First-principles data

r2SCAN on r2SCAN+rVV10 geometries run on hydroxylated monoclinic HfO2(-111), with 2.3 terminal OH and 2.3 bridging OH per nm², surface Hf atom (bonded to 6 O, and to O of the adsorbate; 1.6 Å below the adsorbate-free surface's top heavy atom; one of 2 alike) beside the adsorbed product of the step O-H* + Hf(OiPr)4 → O-Hf(OiPr)3* + iPrOH, coverage 0.76 per nm² (remark: the product may have lower forms) finished: Bader charge of Hf (ground state) = 2.67 e, Bader charge of Hf (with the core hole, counting its charge) = 2.83 e